Calculated properties

(11-20) Cd3Zn2S2Se3 surface (space group R3m), 8.2 Å thick film | PBEsol | surface energy σ: 0.32 J/m2
(0 1 0) double perovskite La2ZnIrO6 surface, 5.7 Å thick film | r2SCAN+D3(BJ) | surface energy σ: 1.59 J/m2
(1 1 1) Fe3As surface (space group Pm-3m), 4.1 Å thick film | LDA | density of states N(E) averaged over approximately EF ± 0.2 eV: 0.879 states/eV per atom | largest single-site spin moment (m_max): 1.976 μB | magnetocrystalline anisotropy energy (MAE, easy axis positive): 0.129 meV atom⁻¹ | magnetocrystalline anisotropy energy per unit film area (positive for an easy axis): 0.785 mJ/m² | orbital moment of the most magnetic element: 0.045 μB
Sr2PtNiO6 (space group R-3), (11-20) surface, 11.1 Å film | HSEsol | ionisation energy: 6.42 eV
HfZrRuSi2 (space group C2/m) | mBEEF (remark: doubtful: it includes the strain energy of another functional's geometry) | heat of formation: -0.91 eV atom⁻¹
Bi5S7 (space group C2/m), neutral Bi vacancy (site 1 of 3), 36-atom cell, Bi-rich | MACE-MPA-0 (machine-learned potential) | formation enthalpy: 0.01 eV
Ta3NbC2N2 (space group P-6m2), (11-20) surface, 6.0 Å film | HSE06 | calculated bandgap energy: 0.00 eV
LaY4Se5 (space group R-3m), neutral N at an interstitial site (N_i), supercell size: 30 atoms | HSE12s | density of states N(E) averaged over approximately EF ± 0.4 eV: 0.382 states/eV per atom